Q: What does hybrid DFT (HSE06) give for wurtzite GaP (P63mc)?
A: The electronic permittivity is 8.75, the refractive index is 2.96, the birefringence is 0.060, the reflectance below the gap is 0.245 and the electronic polarisability is 6.97 Å³ per formula unit.
Experiment gives GaP (cubic, F-43m) an electronic permittivity of 9.1. Experiment gives GaP (sphalerite, F-43m) a refractive index of 3.37.